Computed values

## ordered GeSe0.25S0.75 [P-1], arsenic-for-sulfur substitution (AsS), an ordered alloy, on the 2i site with 3 Ge neighbours at a mean 2.44 Å
r2SCAN+rVV10 results
Bader charge on As for defect charge state q = +1: -0.24 e
Bader charge on As for defect charge state q = -1: -0.62 e